Computed values

Within r2SCAN+D3(BJ), La2SnI2 in P-3m1 is found to have a CBM effective mass of 0.33 mₑ.
monoclinic K2HOCl in P21/m was studied in WC, where its CBM effective mass equals 0.47 mₑ.
rhombohedral GeHfO3 in R3m was studied in EV93, where its CBM effective mass equals 0.76 mₑ.
Within r2SCAN meta-GGA, Cu3VSSe3 in R3m is found to have a CBM effective mass of 1.66 mₑ.
trigonal rubidium cadmium indium bromide RbCdInBr6 in P312 was studied in HSE06 hybrid DFT, where its CBM effective mass equals 0.51 mₑ.
monoclinic Pb2HgS2I2 in C2/m was studied in DFT (PBEsol), where its CBM effective mass equals 0.32 mₑ.
Within DFT-LDA, rhombohedral sodium gold bromide NaAuBr2 in R-3m is found to have a CBM effective mass of 0.42 mₑ.
Within DFT (PBEsol), orthorhombic silicon(IV) oxide in Ibam is found to have a CBM effective mass of 0.50 mₑ. Experimentally, SiO2 (amorphous) has an electron mass of 0.5 m_e (film, tunnelling effective mass, thermally grown thin oxide, Fowler-Nordheim tunnelling).